PBEsol gives tetragonal SrCuNiP2 [I-4m2] an energy of formation of -0.74 eV/atom.
HSE06 predicts that NaRuO3 [C2/m] (remark: doubtful: it includes the strain energy of another functional's geometry) has an energy of formation of -1.05 eV/atom.
HSE06 predicts that orthorhombic Al8N2P4SbAs [Fmm2] (remark: doubtful: it includes the strain energy of another functional's geometry) has an energy of formation of -0.58 eV/atom.
SevenNet-l3i5+D3(BJ) (machine-learned potential) gives monoclinic CdMg4ZnTe6 [Cm] an energy of formation of -0.66 eV/atom.